| Compound | Symmetry | System | Theory | Remark | Minimum optical phonon frequency ω_min at the Γ point (imaginary modes negative) [cm-1] |
|---|---|---|---|---|---|
| GeBi2Te4 | - | sheet | r2SCAN meta-GGA | - | 25.79 |
| ordered Zr₀.₅Ti₀.₅Te₂ | - | nanosheet, +2.4% biaxial strain in its plane | r²SCAN+D3(BJ)-ATM | doubtful | 47.15 |
| cubic Hf₃InN₄ | Pm-3m, no. 221 | - | PET-OMAD-S (machine-learned potential) | - | 137.6 |
| boron nitride (BN) | - | nanosheet, +2.25% biaxial strain in its plane | MS2 | - | 817.2 |
| monoclinic MgAlPO₅ | P2₁/c, no. 14 | +1.12% shear strain between [010] and [001] | DFT (PBEsol) | - | 81.42 |
| 1T-niobium diselenide | - | -0.5% biaxial strain in the (0001) plane | GFN1-xTB (tight binding) | - | 104.9 |
| tetragonal strontium dicarbide | I4/mmm, no. 139 | -3% uniaxial strain along [110] | DFT (PBEsol) | - | 182.0 |
| rhombohedral magnesium silicon nitride (MgSiN₂) | R3m, no. 160 | - | PET-OMAD-S+D3(BJ) (machine-learned potential) | - | 178.0 |
| tetragonal ordered PbSe₀.₅Te₀.₅ | P4mm, no. 99 | +1% uniaxial strain along [001] | DFT-LDA | - | -25.55 |
| tetragonal Li₃Al | I4/mmm, no. 139 | - | DFT (PBEsol) | - | 187.6 |
| monoclinic Ge₂Si | C2/m, no. 12 | at 8 GPa | Tersoff (force field) | - | 142.8 |
| monoclinic SbAlP₂ | Cm, no. 8 | - | MACE-MPA-0 (machine-learned potential) | - | 44.94 |